Formula  System  Theory  Remark  Result
gas-phase abstraction Ir(EtCp)(cod) + H → Ir(cyclo[C(CHCH3)CHCHCHCH])(cod) + H2  cod: 1,5-cyclooctadiene  PBE0-D3(BJ)//ωB97X-D3(BJ)  the same calculation in ωB97M-V missed its lab check on activation energies  H(TS) − H(separated reactants) at 298 K on the doublet (S = 1/2) surface 2.0 kJ/mol
gaseous SiMe2(OtBu)⁺  singlet, cation of: (tert-butoxo)dimethylsilicon  ωB97X-D3(BJ)  -  Hirshfeld partial charge on silicon 0.71 e; net Hirshfeld charge of each methyl (CH3) ligand 0.10 e; sum of Hirshfeld atomic charges over the tert-butoxido ligand 0.11 e